Computed values

The band of the Si-O stretch of OH bonded to Si (mixed with the motion of the slab's own bonds; 2 modes per cell) at the reacting site before the step O-H* + SiMe3(NMe2) → O-SiMe3* + HNMe2 on 4H-SiC(0001), with one OH on each top Si atom (1.0 nm² cell) was studied in rev-vdW-DF2 (remark: not checked against measurements; an idealized termination), where its integrated IR absorption intensity per cell, polarised along the surface normal equals 61 km/mol.
Within rev-vdW-DF2, the band of the C-O stretch of CO bonded to Mo (the higher in wavenumber of 2 such; one mode per cell) at the reacting site after the step Mo(CO)6 → Mo(CO)5* + CO on β-Si₃N₄(0001) with NH₂ and NH coverages of 6.0 and 6.0 nm⁻² (A_cell = 1.5 nm²) (remark: not checked against measurements; the product may have lower forms) is found to have an integrated IR absorption intensity per cell, polarised along the surface normal of 110 km/mol.
Within r2SCAN+rVV10, the band of the Si-Cl stretch of Cl bonded to Si (one mode per cell) at the reacting site after the step SiH3Cl(g) → SiH2Cl* + H* (at the two atoms of one dimer (bare Si and bare Si)) on clean Si(001)-(2×1) surface (A_cell = 2.4 nm²) (remark: not checked against measurements; this method's intensities are noisy on Si and Ge, and weak ones by twofold or more; the product may have lower forms) is found to have an integrated IR absorption intensity per cell, polarised along the surface normal of 7.1 km/mol.
Within rev-vdW-DF2, the band of the antisymmetric Mo-F stretch of F bonded to Mo (mixed with the bend of OH bonded to two Al; 2 modes per cell) at the reacting site before the step O-H* + O-MoF5* → (O)2MoF4* + HF (earlier: MoF6 binds at O-H and loses F as HF) on hydroxylated α-Al2O3(0001), with 15.3 bridging OH per nm² (1.4 nm² cell) (remark: not checked against measurements; less sure, as it couples to atoms that were held) is found to have an integrated IR absorption intensity per cell, polarised along the surface normal of 30 km/mol.
The band of the bend of SiH bonded to two Ge and Si (2 modes per cell) at the reacting site after the step GeH4(g) → GeH3* + H* (at the two atoms of one dimer (bare Si and bare Si)) on clean Si0.25Ge0.75(001)-2×1 (2.5 nm² cell) was studied in DFT-PBEsol (remark: not checked against measurements; the product may have lower forms), where its integrated IR absorption intensity per cell, polarised along the surface normal equals 0.3 km/mol.
Within DFT-PBEsol, the band of the symmetric Si-C stretch of CH3 bonded to Si (one mode per cell) at the reacting site after the step O-H* + SiMe3(NMe2) → O-SiMe3* + HNMe2 on hydroxylated wurtzite ZnO(0001) (5.6 bridging OH/nm²) (A_cell = 1.1 nm²) (remark: not checked against measurements; the slab has an unscreened polarization field; the product may have lower forms) is found to have an integrated IR absorption intensity per cell, polarised along the surface normal of 0.0 km/mol.
The band of the twist of NH2 bonded to Al and N (mixed with the rock of NH2 bonded to Al and N; one mode per cell) at the reacting site after the step N2H4(g) → N2H3* + H* (at two bonded surface atoms (bare Al and bare N)) on clean AlN(10-10) (A_cell = 1.2 nm²) was studied in DFT-PBEsol (remark: not checked against measurements; the product may have lower forms; rough, from few k-points), where its in-plane IR intensity per cell (x + y) equals 8.9 km/mol.
The band of the Mo-Cl stretch of Cl bonded to Mo (mixed with the skeletal bend at Mo bonded to Cl and three O; one mode per cell) at the reacting site after the step O-H* + MoO2Cl2 → O-MoO2Cl* + HCl on Ge(100)-(2×1) with coadsorbed OH and H (one pair per dimer, all OH along one edge of the dimer row) (A_cell = 1.3 nm²) was studied in DFT-PBEsol (remark: not checked against measurements; the product may have lower forms), where its integrated IR absorption intensity per cell, polarised along the surface normal equals 23 km/mol.